compound  space group  system  method  remark  result
Hf4ZrTiS2Se10  P1  +3% biaxial strain in the (001) plane  rev-vdW-DF2  -  volume 25.1 Å³ per atom
Ba4Rh2AgAuN2  P4/mmm  P4/mmm order with 100% unlike pairs  DFT-PBEsol  -  density of states within about 0.4 eV of the Fermi level 0.407 states/eV per atom; energy relative to the I4/mmm order -0.055 meV/atom
MgAl2SnO6  P-3m1  at 1.5 GPa  r2SCAN+D3(BJ)  -  median energy of the optical transitions 10.79 eV
CaSnTe2  P4/mmm  -  DFT-HSE06  -  lattice constant a 4.500 Å; lattice constant c 6.410 Å; density 5.296 g/cm³; mean distance to the nearest neighbour 3.182 Å
Ba2Li6In  P-3m1  -  r2SCAN+D4+SOC  -  volume 29.1 Å³ per atom
NbMoAgAl5  Pmm2  -  PET-OMAD-S (machine-learned potential)  -  shear modulus (Hill average) 77.20 GPa; Young's modulus (Hill average) 193.2 GPa; Poisson's ratio (Hill average) 0.251; longitudinal speed of sound in a polycrystal 6.331 km/s; transverse speed of sound in a polycrystal 3.650 km/s; elastic Debye temperature 484.3 K
Sc3Ti5P8  R-3m  -  DFT-PBEsol  -  volume 16.1 Å³ per atom
Y4Fe2TiO10  I4/mmm  -  DFT-r2SCAN  -  magnetic moment 0.00 μB per atom
Fe2Ni7  P-62m  -  PBEsol+DMFT  -  largest lasting moment of a d shell in the paramagnet 2.421 μB; largest instantaneous moment of a d shell 2.691 μB
ordered Sn0.125Ge0.25Si0.625  Pmm2  -  SCAN+rVV10  -  volume 22.1 Å³ per atom
Mn4Co3Ni  P4/mmm  -  PBEsol+DMFT  -  calculated band gap 0.00 eV
Au2AgIn  I4/mmm  -  SevenNet-l3i5 (machine-learned potential)  without LO-TO splitting  highest zone-center phonon 125 cm⁻¹
Sc3IrZn2  P4/mmm  -  DFT-r2SCAN  -  density of states within about 0.2 eV of the Fermi level 0.613 states/eV per atom
TiMoPt4Ag2  P-4m2  -  DFT-HSE06  -  calculated band gap 0.00 eV
Ca2Au2Ga3Al  Cm  uniaxial strain ε = +2.4% along [100]  DFT-r2SCAN  -  density of states within about 0.2 eV of the Fermi level 0.277 states/eV per atom; energy relative to the unstrained cell 3.822 meV/atom; uniaxial stress, positive in tension 2.710 GPa
Sr4Cr3O10  I4/mmm  +1.6% biaxial strain in the (001) plane  mBEEF  not the ground state  density of states within about 0.4 eV of the Fermi level 0.443 states/eV per atom; spin polarisation near the Fermi level 99.56 %; largest spin moment on one atom 2.133 μB